| Formula | Space group | System | Method | Remark | Result |
|---|---|---|---|---|---|
| m-zirconia | - | ($\mathrm{N_{O}}$ + $\mathrm{Ca_{Zr}}$) complex | HSE06 hybrid DFT | - | pairing energy (E$_{F}$ at midgap, > 0 is attractive) -0.64 eV; pairing energy (E$_{F}$ at the CBM, > 0 is attractive) -0.64 eV |
| β-gallium oxide | C2/m | ($\mathrm{Va_{O}}$ + $\mathrm{Va_{O}}$) complex | HSE06 hybrid DFT | v_O–v_O(+4) is lower with its parts further apart | pairing energy (($\mathrm{Va_{O}}$–$\mathrm{Va_{O}}$)$^{4+}$ from $\mathrm{Va_{O}}^{2+}$ + $\mathrm{Va_{O}}^{2+}$, > 0 is attractive) -1.08 eV |
| theta-alumina | C2/m | ($\mathrm{Va_{O}}$ + $\mathrm{Si_{Al}}$) complex | PBE0 | - | pairing energy (($\mathrm{Si_{Al}}$–$\mathrm{Va_{O}}$)$^{+}$ from $\mathrm{Si_{Al}}^{+}$ + $\mathrm{Va_{O}}^{0}$, > 0 is attractive) 0.40 eV; pairing energy (($\mathrm{Si_{Al}}$–$\mathrm{Va_{O}}$)$^{0}$ from $\mathrm{Si_{Al}}^{0}$ + $\mathrm{Va_{O}}^{0}$, > 0 is attractive) 1.16 eV; pairing energy (($\mathrm{Si_{Al}}$–$\mathrm{Va_{O}}$)$^{-}$ from $\mathrm{Si_{Al}}^{-}$ + $\mathrm{Va_{O}}^{0}$, > 0 is attractive) 1.28 eV |
| rhombohedral lanthanum aluminate | - | ($\mathrm{Sr_{La}}$ + $\mathrm{Hf_{Al}}$) complex | PBE0 | - | pairing energy (($\mathrm{Hf_{Al}}$–$\mathrm{Sr_{La}}$)$^{2+}$ from $\mathrm{Hf_{Al}}^{+}$ + $\mathrm{Sr_{La}}^{+}$, > 0 is attractive) 0.05 eV; pairing energy (($\mathrm{Hf_{Al}}$–$\mathrm{Sr_{La}}$)$^{+}$ from $\mathrm{Hf_{Al}}^{+}$ + $\mathrm{Sr_{La}}^{0}$, > 0 is attractive) 0.12 eV; pairing energy (($\mathrm{Hf_{Al}}$–$\mathrm{Sr_{La}}$)$^{0}$ from $\mathrm{Hf_{Al}}^{+}$ + $\mathrm{Sr_{La}}^{-}$, > 0 is attractive) 0.24 eV |